Simulation summary

Compound, Symmetry, Case, measured, Method, Remark, Result
(001) Ba3KN8Ta3Zn surface, "P21/c, No. 14", -, -, r2SCAN, -, γ_surf 1.02 J m⁻²
(001) Al4CuGe2Na2Pt surface, "P4mm, No. 99", -, -, r2SCAN, -, γ_surf 0.81 J m⁻²
Na4NbO6Y, "C2, No. 5", -, -, PBEsol, -, modulus of rigidity (G) 50 GPa; Young's modulus 124 GPa
CdCu2GeSSe3, "Cm, No. 8", -, -, r2SCAN+rVV10, -, E_f -0.43 eV per atom
aluminum diboride, "P6/mmm, No. 191", -, -, r2SCAN, -, magnetic moment 0.00 μB/atom
AlB4V, "Cmcm, No. 63", -, -, r2SCAN, -, calculated density 4.12 g cm⁻³; formation energy with respect to competing phases 3 meV per atom; electronic DOS g(EF) 0.03 per eV per atom
magnesium tungsten oxide, "C2/m, No. 12", -, "MgWO4 (wolframite, P2/c): band gap = 4.06 eV (direct, optical absorption)", HSE06, -, calculated band-gap energy 5.86 eV
MgN3Zr2, "Immm, No. 71", He_i center, -, r2SCAN, -, binding energy of a single interstitial He atom -3.36 eV; excess volume of the cell with one added He atom over the pristine cell 6.0 Å^3; change in the cell's net magnetic moment due to a single helium interstitial 0.00 μ_B
HgMnO6Te, "Pna21, No. 33", -, -, r2SCAN, -, modulus of rigidity (G) 75 GPa; Young's modulus 195 GPa
Be3MgTe4, "I-42m, No. 121", H_i center, -, r2SCAN, may include the filling of a band, binding energy of a single interstitial H atom -1.84 eV
TiFePt2, Pmmn, -, -, r2SCAN, -, calculated density 14.07 g cm⁻³; formation energy with respect to competing phases 37 meV per atom; crystal binding energy relative to isolated atoms 5.92 eV per atom; electronic DOS g(EF) 0.63 per eV per atom
Sr2InRuO6, P21/c, -, -, HSE06, -, calculated minimum vertical gap between the valence and conduction bands 2.66 eV